First-principles data

Fe8Pt3Ni [Pmmm], neutral Pt vacancy (next to 10 Fe and 2 Ni), 48-atom cell, from the pure elements; r2SCAN; defect formation energy: 3.04 eV